Simulation summary

With HSE, we obtain for ordered Pb₄MgTe₂.₅S₀.₅Se₂ (space group Amm2) (remark: doubtful: the cell and its end members may not have kept one structure) a ΔH_mix relative to Pb₄MgS₃Se₂ (I4mm) and Pb₄MgTe₃Se₂ (I4mm) of 19.03 meV per atom.